DFT results

MnP-type GePd was studied in r2SCAN+rVV10, where its net spin moment equals 0.00 μ_B/atom.

rock-salt HgS in Fm-3m was studied in r2SCAN, where its net spin moment equals 0.00 μ_B/atom.

CuAlSeS in Cc was studied in r2SCAN+rVV10, where its net spin moment equals 0.00 μ_B/atom.

AlCNSi in #26 was studied in r2SCAN, where its net spin moment equals 0.00 μ_B/atom.